## half-Heusler ScRhTe, biaxially strained by +2.25% in the (001) plane, cell otherwise fixed
DFT-PBEsol results
energy difference ΔE with respect to the unstrained lattice: 17.05 meV per atom
mean biaxial stress (tension positive): 5.611 GPa

## CaLa2Ga3 (space group P4/mmm, #123), ε_[001] = +2.4%, uniaxial
DFT-r2SCAN results
remark: doubtful
energy difference ΔE with respect to the unstrained lattice: 2.080 meV per atom

## beryllium telluride (space group F-43m, #216), sheared by +4.5% between the [110] and [001] axes
DFT-PBEsol results
energy difference ΔE with respect to the unstrained lattice: 7.032 meV per atom
shear component of the stress tensor: 2.275 GPa

## beryllia (space group I4/m, #87), biaxial ε_∥ = +4.5%, (001) plane
PET-MAD-S 1.6+D3(BJ) (machine-learned potential) results
energy difference ΔE with respect to the unstrained lattice: 37.44 meV per atom
mean biaxial stress (tension positive): 15.79 GPa

## NaZn2GaO4 (space group I-42m, #121), biaxial ε_∥ = -1%, (110) plane
DFT-r2SCAN results
energy difference ΔE with respect to the unstrained lattice: 1.127 meV per atom
mean biaxial stress (tension positive): -1.457 GPa

## Y2ScInN4 (space group P4/mmm, #123), biaxially strained by +3% in the (001) plane, cell otherwise fixed
DFT (LDA) results
energy difference ΔE with respect to the unstrained lattice: 29.79 meV per atom
mean biaxial stress (tension positive): 11.28 GPa

## AcKSe2 (space group R-3m, #166), biaxially strained by -3% in the (0001) plane, cell otherwise fixed
r²SCAN+D3(BJ) results
energy difference ΔE with respect to the unstrained lattice: 18.52 meV per atom
mean biaxial stress (tension positive): -3.095 GPa

## zinc-blende GaSb (space group F-43m), +0.75% shear strain between [110] and [001]
DFT-r2SCAN results
energy difference ΔE with respect to the unstrained lattice: 0.219 meV per atom
shear component of the stress tensor: 0.317 GPa

## wurtzite gallium(III) arsenide (space group P6_3mc, #186), sheared by +6.75% between the [0001] and [11-20] axes
DFT (LDA) results
energy difference ΔE with respect to the unstrained lattice: 11.11 meV per atom
shear component of the stress tensor: 2.346 GPa

## Ag2SnPbBr6 (space group Cm, #8), biaxially strained by +2% in the (001) plane, cell otherwise fixed
DFT-r2SCAN results
energy difference ΔE with respect to the unstrained lattice: 2.430 meV per atom
mean biaxial stress (tension positive): 0.476 GPa

## rhombohedral germanium monotelluride, biaxial ε_∥ = -1.6%, (10-10) plane
DFT-PBEsol results
energy difference ΔE with respect to the unstrained lattice: 1.712 meV per atom
mean biaxial stress (tension positive): -0.646 GPa

## AgAuSn8 (space group C222), -1% biaxial strain in the (100) plane
DFT-PBEsol results
remark: doubtful
energy difference ΔE with respect to the unstrained lattice: 1.313 meV per atom

## hexagonal gallium(III) nitride, sheared by +3% between the [0001] and [1-100] axes
BEEF-vdW results
energy difference ΔE with respect to the unstrained lattice: 2.940 meV per atom
shear component of the stress tensor: 2.641 GPa

## Ag2HgCl2Br2 (space group C2, #5), sheared by +1.12% between the [001] and [010] axes
DFT-r2SCAN results
energy difference ΔE with respect to the unstrained lattice: 0.052 meV per atom
shear component of the stress tensor: 0.045 GPa

## Ca4Pt2FeNiN2 (space group I4/mmm, #139), biaxial ε_∥ = +1.6%, (001) plane
MACE-MPA-0 (machine-learned potential) results
energy difference ΔE with respect to the unstrained lattice: 5.001 meV per atom
mean biaxial stress (tension positive): 2.768 GPa

## NiCuSn4 (space group P4/mmm, #123), sheared by +2.4% between the [110] and [001] axes
SevenNet-0 (machine-learned potential) results
energy difference ΔE with respect to the unstrained lattice: 0.391 meV per atom
shear component of the stress tensor: 0.245 GPa

## antimonselite (antimony triselenide), biaxial ε_∥ = -1%, (100) plane
rVV10 results
energy difference ΔE with respect to the unstrained lattice: 1.171 meV per atom
mean biaxial stress (tension positive): -0.660 GPa

## SrZnO2 (space group R-3m), +2% biaxial strain in the (10-10) plane
r²SCAN+D4 results
energy difference ΔE with respect to the unstrained lattice: 6.448 meV per atom
mean biaxial stress (tension positive): 2.764 GPa

## potassium aurate (space group Cmcm, #63), biaxially strained by +1.5% in the (001) plane, cell otherwise fixed
DFT-PBEsol results
energy difference ΔE with respect to the unstrained lattice: 1.798 meV per atom
mean biaxial stress (tension positive): 0.962 GPa

## CaPd3B (space group P4mm, #99), sheared by +4.5% between the [001] and [110] axes
PET-OMat-S (machine-learned potential) results
energy difference ΔE with respect to the unstrained lattice: 0.350 meV per atom
shear component of the stress tensor: 0.166 GPa

## Rh10SnPb (space group C2/m, #12), ε_[100] = -2%, uniaxial
PET-OMat-S (machine-learned potential) results
energy difference ΔE with respect to the unstrained lattice: 3.618 meV per atom
axial stress under uniaxial loading (tensile positive): -3.764 GPa

## Ga2AlP3 (space group I-4m2, #119), biaxial ε_∥ = +0.75%, (001) plane
GFN1-xTB (tight binding) results
energy difference ΔE with respect to the unstrained lattice: 0.789 meV per atom
mean biaxial stress (tension positive): 0.756 GPa

## tricalcium tungstate (space group C2/m, #12), ε = +3% along [100], all other strain components zero
DFT-PBEsol results
energy difference ΔE with respect to the unstrained lattice: 7.715 meV per atom
axial stress under uniaxial loading (tensile positive): 6.160 GPa

## Li3MoO3F3 (space group R3, #146), biaxial ε_∥ = +1%, (0001) plane
DFT-r2SCAN results
energy difference ΔE with respect to the unstrained lattice: 0.930 meV per atom
mean biaxial stress (tension positive): 1.443 GPa

## silicon monosulfide (space group Cmc2_1, #36), biaxial ε_∥ = +1%, (010) plane
HSE06+D3(BJ) results
energy difference ΔE with respect to the unstrained lattice: 1.812 meV per atom
mean biaxial stress (tension positive): 1.344 GPa

## ordered Ga0.75Al0.25N (space group P-43m, #215), biaxially strained by +2.4% in the (001) plane, cell otherwise fixed
DFT-PBEsol results
energy difference ΔE with respect to the unstrained lattice: 15.83 meV per atom
mean biaxial stress (tension positive): 9.204 GPa

## 33R-silicon carbide, biaxial ε_∥ = -1%, (11-20) plane
PET-OMat-S (machine-learned potential) results
energy difference ΔE with respect to the unstrained lattice: 3.631 meV per atom
mean biaxial stress (tension positive): -5.554 GPa

## theta-aluminum oxide, ε_[010] = -1%, uniaxial
DFT-r2SCAN results
energy difference ΔE with respect to the unstrained lattice: 1.112 meV per atom
axial stress under uniaxial loading (tensile positive): -3.838 GPa

## CdAlGaSe3Te (space group P1, #1), biaxial ε_∥ = +1.5%, (100) plane
DFT-r2SCAN results
energy difference ΔE with respect to the unstrained lattice: 2.663 meV per atom
mean biaxial stress (tension positive): 1.006 GPa

## hexagonal-diamond germanium (space group P6_3/mmc, #194), ε_[1-100] = +2%, uniaxial
DFT-PBEsol results
energy difference ΔE with respect to the unstrained lattice: 3.302 meV per atom
axial stress under uniaxial loading (tensile positive): 2.313 GPa

## ordered Cd0.2Zn0.8O (space group R3m, #160), biaxial ε_∥ = +3%, (0001) plane
PBEsol+D3(BJ) results
energy difference ΔE with respect to the unstrained lattice: 12.83 meV per atom
mean biaxial stress (tension positive): 5.657 GPa

## IrRhZnGa (space group F-43m), +3% biaxial strain in the (110) plane, other dimensions held
MACE-MPA-0 (machine-learned potential) results
energy difference ΔE with respect to the unstrained lattice: 30.88 meV per atom
mean biaxial stress (tension positive): 10.81 GPa